Computed values

DFT-PBEsol predicts that ordered PbCdSn<sub>2</sub>Te<sub>3.5</sub>S<sub>0.5</sub> (space group Cm) has a density of 7.032 g/cm³, a mean distance to the nearest neighbour of 2.931 Å, a lattice constant a of 15.15 Å, a lattice constant b of 8.828 Å, a lattice constant c of 8.884 Å and a β of the conventional cell of 125.9 °.
DFT-r2SCAN predicts that PdAu5Cu8 (space group Cmmm) has a density of 13.61 g/cm³, a mean distance to the nearest neighbour of 2.558 Å, a lattice constant a of 4.011 Å, a lattice constant b of 24.28 Å, a lattice constant c of 4.006 Å and a mean distance from Au to its 13 nearest neighbours of 2.841 Å.
DFT-HSE06 predicts that ordered Al<sub>2</sub>Se<sub>2.5</sub>S<sub>0.5</sub> (space group Cm) has a density of 3.561 g/cm³, a mean distance to the nearest neighbour of 2.320 Å, a lattice constant a of 6.824 Å, a lattice constant b of 11.53 Å, a lattice constant c of 6.821 Å and a β of the conventional cell of 111.6 °.
DFT-PBEsol gives RuRhCr<sub>2</sub>P<sub>4</sub> (space group Pm) (remark: not the ground state) a density of 7.131 g/cm³, a mean distance to the nearest neighbour of 2.301 Å, a lattice constant a of 5.388 Å, a lattice constant b of 3.083 Å, a lattice constant c of 6.054 Å and a β of the conventional cell of 90.26 °.